| compound | space group | functional | result |
|---|---|---|---|
| La2CoCu3As4 | P-4m2 | r2SCAN meta-GGA | Cu–As nearest-neighbor distance 2.41 angstrom; Co–As nearest-neighbor distance 2.49 angstrom; La–Co nearest-neighbor distance 3.22 angstrom |
| PdZn2Al | P4/mmm | r2SCAN meta-GGA | Pd–Al nearest-neighbor distance 2.67 angstrom; nearest-neighbour spacing d(Zn–Zn) 2.67 angstrom |
| CsP15 | P-1 | r2SCAN+rVV10 | nearest-neighbour spacing d(P–P) 2.14 angstrom; Cs–P nearest-neighbor distance 3.60 angstrom |
| C12H24CuN10O8 | P-1 | r2SCAN+rVV10 | O–H nearest-neighbor distance 0.98 angstrom; C–H nearest-neighbor distance 1.08 angstrom; nearest-neighbour spacing d(N–N) 1.31 angstrom; C–N nearest-neighbor distance 1.34 angstrom; nearest-neighbour spacing d(C–C) 1.38 angstrom; Cu–O nearest-neighbor distance 1.95 angstrom |
| Sr3RhCu3 | C2/m | r2SCAN meta-GGA | Rh–Cu nearest-neighbor distance 2.48 angstrom; nearest-neighbour spacing d(Cu–Cu) 2.50 angstrom; Sr–Cu nearest-neighbor distance 2.95 angstrom; Sr–Rh nearest-neighbor distance 3.06 angstrom |
| Gd2PtAl6Si4 | R-3m | r2SCAN meta-GGA | Al–Si nearest-neighbor distance 2.49 angstrom; Pt–Al nearest-neighbor distance 2.52 angstrom; Gd–Si nearest-neighbor distance 2.95 angstrom |
| C2HCsN8 | Pc | r2SCAN+rVV10 | N–H nearest-neighbor distance 1.08 angstrom; nearest-neighbour spacing d(N–N) 1.30 angstrom; C–N nearest-neighbor distance 1.33 angstrom; Cs–N nearest-neighbor distance 3.19 angstrom |
| Pb2CuO2Cl2 | I4/mmm | r2SCAN+rVV10 | Cu–O nearest-neighbor distance 1.98 angstrom; Pb–O nearest-neighbor distance 2.62 angstrom; Cu–Cl nearest-neighbor distance 2.87 angstrom |
| Li2H2Te | Immm | r2SCAN meta-GGA | nearest-neighbour spacing d(H–H) 0.75 angstrom; Li–H nearest-neighbor distance 2.69 angstrom; Li–Te nearest-neighbor distance 2.91 angstrom |
| KInF3 | C2/m | r2SCAN meta-GGA | In–F nearest-neighbor distance 2.08 angstrom; K–F nearest-neighbor distance 2.56 angstrom |
| RbYHgBr6 | P-31c | r2SCAN+rVV10 | Y–Br nearest-neighbor distance 2.80 angstrom; Hg–Br nearest-neighbor distance 2.82 angstrom; Rb–Br nearest-neighbor distance 3.37 angstrom |
| Nd5Zr3Ni16As12 | P-62m | r2SCAN meta-GGA | Ni–As nearest-neighbor distance 2.30 angstrom; Zr–As nearest-neighbor distance 2.65 angstrom; Nd–As nearest-neighbor distance 3.00 angstrom |